First-principles data

We ran PBEsol on IrCu$_{2}$Al$_{4}$ (Cmmm, no. 65) and found that its ΔE$_{f}$ is -0.48 eV per atom.

We ran r²SCAN+rVV10 on InCu$_{3}$S$_{2}$ (C2/m, no. 12) and found that its ΔE$_{f}$ is -0.26 eV per atom.

When VMoSe$_{4}$ (P-6m2, no. 187) is calculated with r²SCAN (remark: doubtful: it includes the strain energy of another functional's geometry), the ΔE$_{f}$ is -0.79 eV per atom.

We ran SCAN on Ti2Ag2InGa (P-6m2) (remark: doubtful: it includes the strain energy of another functional's geometry) and found that its ΔE$_{f}$ is -0.16 eV per atom.